HISS run on As dangling bond backed by one As atom, one Ga atom and one In atom near the Al2O3 interface with the As-terminated (001) face of In0.5Ga0.5As, 0.9 Å into the In0.5Ga0.5As from interface 1, the upper As-terminated (001) face of In0.5Ga0.5As against Al2O3 (remark: one site in one model; the carrier is trapped on other atoms nearby; the same calculation in HSE06 failed its lab check on Si and SiC) finished: transition level above valence band of In0.5Ga0.5As (0/-1) = 0.33 eV